## diamond cubic Si, Pt_Si-H_i associate, net spin 1 μB at charge 0 and 0 μB at charge -1
HSE results
remark: the spin is unsure; the carrier changes its orbital on the way; such barriers missed their lab check, and real ones can be far lower
nonradiative hole capture barrier in the Marcus approximation, charge state -1 before capture: 0.51 eV